crystal; system; functional; remark; log10 of the first-order rate constant for molecular desorption in s⁻¹ at 150 °C; log10 of the first-order rate constant for molecular desorption in s⁻¹ at 250 °C; log10 of the first-order rate constant for molecular desorption in s⁻¹ at 350 °C; log10 of the first-order rate constant for molecular desorption in s⁻¹ at 450 °C
amorphous SiO2 with 4.1 OH per nm²; "H2 adsorbed on a full inhibitor layer of hexamethyldisilazane (bound by SiMe3(NHSiMe3) + H* → SiC3H9* + SiC3H11N; 2.8 per nm²), 1.45 nm² cell"; transition-state theory on optB88-vdW//r2SCAN+rVV10; "r2SCAN+rVV10 missed its lab check on layers' densities and losses; one patch of a glass that a learned potential made; the slab has a lower form"; 11.7; 11.6; 11.6; 11.5